Task: estimate the optB88-vdW//rev-vdW-DF2 result for the reaction N2H4* → 2 NH2* on Mo(110) precovered with 1.7 PhEt per nm² (1.75 nm² cell, PhEt: ethylbenzene) (remark: the same calculation in rev-vdW-DF2 missed its lab check on clean surfaces' barriers; the search may have missed a lower arrangement of the layer).
Answer: activation barrier from the adsorbed reactant 0.26 eV and reverse activation barrier from the separately adsorbed products 3.15 eV

Task: estimate the transition-state theory on ωB97M-V//r2SCAN+rVV10 result for the reaction O-H* + Ru(acac)2(CO)2 → O-Ru(acac)(CO)2* + Hacac (Ru(acac)2(CO)2 = bis(acetylacetonato)dicarbonylruthenium) at a full inhibitor layer of acetic acid (bound by AcOH + OH* → C2H3O2* + H2O; 3.4 per nm²), less one molecule per cell, on amorphous SiO2 film surface with an areal OH density of 4.1/nm² (supercell area 1.45 nm², p_gas = 10 Pa) (remark: not checked against measurements; one patch of a glass that a learned potential made; the slab has a lower form; with estimated vibrations).
Answer: Arrhenius activation energy of the reaction from the adsorbed state (250 °C) 1.26 eV, log10 of the rate constant of the reaction from the adsorbed state in s⁻¹ (250 °C) -0.8, log10 of the reverse rate constant in s⁻¹ (250 °C) 5.9, Arrhenius activation energy of desorption of the gaseous product (250 °C) 1.14 eV, log10 of the rate constant of desorption of the gaseous product in s⁻¹ (250 °C) 7.9 and log10 of the reaction probability per collision (250 °C) -10.4

Task: estimate the r2SCAN + Boltzmann transport with a constant mean free path result for monoclinic Ba1 Cu1 N1 in C2/c (r²SCAN geometry, b < c < a setting) (remark: this method missed its lab check; its Fermi surface is small, so slight doping could change this greatly; it has a gap, or nearly one, in some functional, so may be no metal; the bands' parts of the mean Hall coefficient nearly cancel, so unequal scattering could change even its sign; so anisotropic that a polycrystal's value can lie far from the mean).
Answer: apparent carrier density from the size of the mean Hall coefficient at 295 K 0.0147 ×10²² cm⁻³ and Hall mobility at 295 K per nm of mean free path 3.65 cm²/(V s)

Task: estimate the unimolecular rate theory on ωB97M(2)//PBE0-D3(BJ) result for gaseous Al(CH3)2Cl (N2 bath gas at 100 Pa, reactant at 10 Pa) (remark: the same calculation in ωB97M-V missed its lab check on main-group rates; faster routes may be missing).
Answer: log10 of an upper bound on the total one-step unimolecular decomposition rate in s⁻¹ (100 °C) -33.4, log10 of an upper bound on the total one-step unimolecular decomposition rate in s⁻¹ (200 °C) -21.3, log10 of an upper bound on the total one-step unimolecular decomposition rate in s⁻¹ (300 °C) -14.4, log10 of an upper bound on the total one-step unimolecular decomposition rate in s⁻¹ (400 °C) -9.6 and temperature at which an upper bound on the total one-step unimolecular decomposition rate reaches 0.01 s⁻¹ 665 °C

Q: What does r²SCAN give for a free-standing 0.68 nm thick (110) film of Ir in Fm-3m (5 atomic layers) (remark: not checked against measurements; magnetic here, unlike the bulk, perhaps spuriously)?
A: The excess energy over the bulk crystal (0 K) is 0.802 eV/atom and the excess energy per nominal surface area (0 K) is 3.06 J/m².

Task: estimate the optB88-vdW//r2SCAN+rVV10 result for the reaction HfCl4 → HfCl4 (which only trades Cl with the surface, and is left with no bond to it) on Si(100)-(2×1), with one Cl on each dimer atom (1.18 nm² cell) (remark: r2SCAN+rVV10 missed its lab check on barriers).
Answer: activation barrier (from the adsorbed state) 0.81 eV and transition-state energy (relative to the separated reactants) 0.37 eV

Task: estimate the PBEsol result for polar orthorhombic (Pca21) ZrO2 with Ba on 3.12% of the cation sites and compensating vacancies on 1.56% of the O sites ((111) film at -3% biaxial strain, one quasi-random Zr31BaO63 cell, uniform polarization reversal with oxygen crossing the cation planes, through Pbcm) (remark: not checked against measurements).
Answer: switching barrier 99.1 meV per formula unit, energy of the reversed state relative to the start, with the dopants left in place -8.6 meV per formula unit and spontaneous polarization (half the charge switched along c) 60.3 μC/cm²

Task: estimate the CCSD(T)//ωB97X-D3(BJ) result for the electron-induced heterolytic cleavage GeH2Cl → GeHCl⁺ + H⁻ in the gas phase (remark: not checked against measurements).
Answer: thermochemical threshold energy at 0 K 10.62 eV